First-principles data

- Si: the Si(001) surface with 2 Cl and 1 O added, structure ebe58a: PBEsol E_rel (start = 0) -0.90 eV